Simulation summary

the reaction CH3C(CH2)(CH3)NH2* → CH3C(CH)(CH3)NH2* + H* on Rh(111) by rev-vdW-DF2 → C-H distance in the transition state (breaking bond) 1.57 Å, magnitude of the transition state's imaginary frequency (rigid slab) 760 cm-1, net Bader charge on the adsorbate in the transition state -0.01 e, zero-point correction to the forward barrier -0.12 eV
the reaction CHCCHCCH* + O* → CHCCHCC* + OH* on Ru(0001) by rev-vdW-DF2 → C-H distance in the transition state (breaking bond) 1.46 Å, H-O distance in the transition state (forming bond) 1.22 Å, magnitude of the transition state's imaginary frequency (rigid slab) 1587 cm-1, net Bader charge on the adsorbate in the transition state -1.67 e, zero-point correction to the forward barrier -0.14 eV